Computed values

At the r²SCAN level, rhombohedral C3NTi4 (No. 166) shows a D(E) averaged from about 0.2 eV below to about 0.2 eV above EF of 0.192 states/eV per atom.
At the LDA level, a sheet of HfZr2SnSe8 (C2/m) (2 layers) shows a D(E) averaged from about 0.2 eV below to about 0.2 eV above EF of 0.115 states/eV per atom.
At the optB88-vdW level, a two-dimensional structure of monoclinic S5Ta3Te (No. 8) (number of layers: 1) (remark: doubtful) shows a D(E) averaged from about 0.2 eV below to about 0.2 eV above EF of 0.327 states/eV per atom.
At the PBE level, the (11-20) facet of WC-type molybdenum mononitride (No. 187) (film thickness 10.1 Å) shows a D(E) averaged from about 0.2 eV below to about 0.2 eV above EF of 0.547 states/eV per atom.
According to r²SCAN, the (010) facet of orthorhombic HfO4W (No. 65) (film thickness 14.0 Å) has a D(E) averaged from about 0.2 eV below to about 0.2 eV above EF of 0.706 states/eV per atom.
According to PBEsol, a two-dimensional structure of monoclinic HfSe2Te2Zr (No. 6) (3 ML) (remark: doubtful: the k-mesh, or the interpolation on it, may be too coarse) has a D(E) averaged from about 0.2 eV below to about 0.2 eV above EF of 0.205 states/eV per atom.
At the PBEsol level, a (11-20)-oriented film of tantalum monocarbide (thickness ~8 Å, V replacing the outermost Ta atoms) (remark: doubtful) shows a D(E) averaged from about 0.2 eV below to about 0.2 eV above EF of 0.401 states/eV per atom.
According to PW91, the (110) surface of CrSi2 (I4/mmm) (8.7 Å film) (remark: doubtful) has a D(E) averaged from about 0.2 eV below to about 0.2 eV above EF of 0.701 states/eV per atom.
According to LDA, the (110) facet of monoclinic Al7Co (No. 10) (film thickness 7.2 Å) (remark: doubtful) has a D(E) averaged from about 0.2 eV below to about 0.2 eV above EF of 0.571 states/eV per atom.
According to revPBE, the (001) facet of bcc indium (film thickness 7.6 Å) has a D(E) averaged from about 0.2 eV below to about 0.2 eV above EF of 0.409 states/eV per atom.
At the PBE level, the (100) facet of tetragonal cesium superoxide (film thickness 4.5 Å) shows a D(E) averaged from about 0.2 eV below to about 0.2 eV above EF of 2.089 states/eV per atom.
At the PBE level, the (010) facet of orthorhombic O8TiVW2 (No. 65) (film thickness 6.9 Å) (remark: doubtful) shows a D(E) averaged from about 0.2 eV below to about 0.2 eV above EF of 0.824 states/eV per atom.
At the PBE+D3 level, CrB-type SrSi (Cmcm) shows a D(E) averaged from about 0.2 eV below to about 0.2 eV above EF of 0.377 states/eV per atom.
At the LDA level, the (001) facet of orthorhombic Bi2Ca (No. 63) (film thickness 9.0 Å) shows a D(E) averaged from about 0.2 eV below to about 0.2 eV above EF of 0.501 states/eV per atom.
According to WC, the (110) facet of tetragonal BiHfPt (No. 107) (film thickness 4.8 Å) (remark: doubtful) has a D(E) averaged from about 0.2 eV below to about 0.2 eV above EF of 0.675 states/eV per atom.
According to r²SCAN, the (110) facet of monoclinic C5W6 (No. 12) (film thickness 4.4 Å) has a D(E) averaged from about 0.2 eV below to about 0.2 eV above EF of 0.472 states/eV per atom.